Calculated properties

* PtAuSn6Bi2 (C2): MACE-MPA-0 (machine-learned potential) formation energy from the elements -0.15 eV/atom